Task: estimate the r2SCAN+rVV10 result for a short-circuited Ru(0001)/Hf₀.₅Zr₀.₅O₂(111)/Ru(0001) capacitor with a polar Pca2_1 film (6 cation planes thick, ordered alloy, hcp Ru strained to fit the film, abrupt single-domain model, polarization counted from cubic fluorite, with 1/2 F added for each outermost cation at its top interface, polarized away from the top interface, at the interface that the polarization points away from) (remark: not checked against measurements).
Answer: areal density of contacts from the film's O to the electrode's Ru 13.3 per nm², shortest length of contacts from the film's O to the electrode's Ru 2.02 Å, mean length of contacts from the film's O to the electrode's Ru 2.10 Å, areal density of contacts from the film's Zr to the electrode's Ru 4.4 per nm², shortest length of contacts from the film's Zr to the electrode's Ru 3.64 Å and mean length of contacts from the film's Zr to the electrode's Ru 3.72 Å